First-principles data

MgZrIrAl (space group F4̄3m) was studied in DFT-r2SCAN, where its harmonic average of the effective mass of holes over crystal directions equals 0.602 m0.
Within DFT (LDA), LiZn₂GaS₄ (space group I4̄2m) (remark: without LO-TO splitting) is found to have a highest optical phonon frequency at Γ of 432 cm⁻¹.